Simulation summary

According to r²SCAN on HSE06 geometries, Mo on Al's site in α-Al2O3 [R-3c] (charge +2, spin 1/2, about C1 symmetry, nucleus: O with 3 Al at 1.89 to 2.06 Å and 1 Mo at 1.90 Å, 1.9 Å from the atom with the most spin) has a nuclear quadrupole coupling constant of ¹⁷O of -1.96 MHz and a net spin within the atom's Voronoi cell of 0.061 electrons.